Q: What does r2SCAN+rVV10 give for the reaction Al(CO)* + CO(g) → Al(CO)2* at a top Al atom (originally bonded to 3 F and 3 O) on fluorine-passivated α-Al$_{2}$O$_{3}$(0001) with 10.2 fluorine atoms per nm² (rebuilt surface geometry, in-plane cell area 1.37 nm²) (remark: not checked against measurements; a state may be metastable; the starting site has a lower form; the surface has many rebuilt forms, and lower ones may exist)?
A: The reaction energy for uptake of the ligand is -0.03 eV.

Task: estimate the rev-vdW-DF2//r2SCAN+rVV10 result for the reaction Hf(OCH3)3* + CH3OH(g) → Hf(OCH3)4* + H* (on O) at a top Hf atom (originally bonded to 5 O) on bare a-HfO$_{2}$ (simulation cell with a 1.19 nm² cross-section parallel to the surface) (remark: not checked against measurements; a state may be metastable; one patch of a glass that a learned potential made).
Answer: reaction energy for uptake of the ligand -0.53 eV

Q: What does ωB97M-V//r2SCAN+rVV10 give for the reaction Al(Me2amd)2* + F* + H(Me2amd)(g) → Al(Me2amd)3* + HF(g) (Me2amd = N,N'-dimethylacetamidinate) at a top Al atom (originally bonded to 5 F) on glassy AlF$_{3}$ (simulation cell with a 1.39 nm² cross-section parallel to the surface) (remark: not checked against measurements; a state may be metastable; one site of one small amorphous model)?
A: The reaction energy for uptake of the ligand is 1.34 eV.

Q: What does rev-vdW-DF2//r2SCAN+rVV10 give for the reaction Hf(HCOO)* + F* + HCOOH(g) → Hf(HCOO)2* + HF(g) at a top Hf atom (originally bonded to already come out onto the surface, 6.3 Å from its site, and has 6 F) on fluorinated m-HfO$_{2}$($\bar{1}$11) with 18.3 F/nm² (rebuilt surface geometry, in-plane cell area 1.31 nm²) (remark: not checked against measurements; the surface has many rebuilt forms, and lower ones may exist; the surface is metastable, as it has a lower form)?
A: The reaction energy for uptake of the ligand is -0.49 eV.

Q: What does HSE06-D3(BJ)//r2SCAN+rVV10 give for the reaction ZrCl3* + F* + HCl(g) → ZrCl4* + HF(g) at a top Zr atom (originally bonded to 6 F) on glassy ZrF$_{4}$ (simulation cell with a 1.39 nm² cross-section parallel to the surface) (remark: not checked against measurements; a state may be metastable; one site of one small amorphous model)?
A: The reaction energy for uptake of the ligand is 0.57 eV.

Q: What does r2SCAN+rVV10 give for the reaction GaCl3(CO)* + CO(g) → GaCl3(CO)2* at a top Ga atom (originally bonded to 3 O) on bare β-Ga2O3(010) (1.37 nm² cell) (remark: not checked against measurements; a state may be metastable; the surface is metastable, as it has a lower form)?
A: The reaction energy for uptake of the ligand is -0.55 eV.

Task: estimate the rev-vdW-DF2//r2SCAN+rVV10 result for the reaction Hf(acac)* + F* + Hacac(g) → Hf(acac)2* + HF(g) at the added Hf atom (originally bonded to 6 F) on HfF$_{4}$(100) with one added HfF$_{4}$ unit (simulation cell with a 1.52 nm² cross-section parallel to the surface) (remark: not checked against measurements).
Answer: reaction energy for uptake of the ligand -0.39 eV

Task: estimate the RPBE//r2SCAN+rVV10 result for the reaction Ni* + Cl* + CH4(g) → Ni(CH3)* + HCl(g) at the added Ni atom (originally bonded to 4 Cl) on NiCl$_{2}$(10$\bar{1}$4) with one added NiCl$_{2}$ unit (simulation cell with a 1.44 nm² cross-section parallel to the surface) (remark: not checked against measurements; another spin state is close in energy; its electronic state is in doubt).
Answer: reaction energy for uptake of the ligand 1.07 eV